Calculated properties

GeSiN₂O (space group Cm, no. 8), uniaxially strained by +1.5% along [100]
functional: DFT (PBEsol)
longest distance from N to its first shell of neighbours: 1.848 Å

Al₇N₂P₃As₂ (space group Imm2, no. 44), uniaxially strained by +3% along [001]
functional: DFT (PBEsol)
longest distance from N to its first shell of neighbours: 2.038 Å
mean transverse strain: -0.954 %